fluorinated α-Al2O3(0001) [15.3 bridging F nm⁻², 2.2 O nm⁻² → 2 F each], periodic surface cell, 1.37 nm² in area by r2SCAN+rVV10 (remark: a rebuilt layer, which a real surface needn't reach; from a provisional projection) -> mean ICOHP of the intact back bonds to F before the modification (lifted surface Al bonded to 2 F of the added atoms) -5.29 eV, mean ICOHP of the intact back bonds to F after the modification (lifted surface Al bonded to 2 F of the added atoms) -5.13 eV